Computed values

r2SCAN meta-GGA predicts that Al2Ba (Fd-3m, #227) has a compression modulus of 44 GPa.

r2SCAN meta-GGA gives Th2Np2N7 (Fd-3m) a saturation magnetisation μ_0M_s of 0.073 T.

HSE06 hybrid DFT predicts that Zn3MnTe4 (P-43m) has a computed smallest direct gap of 2.34 eV and a computed band-gap energy (incl. SOC) of 2.15 eV.

r²SCAN+rVV10 gives C34H32CoN6O6 (P-1) a first-neighbor distance r(Co–O) of 2.06 angstrom.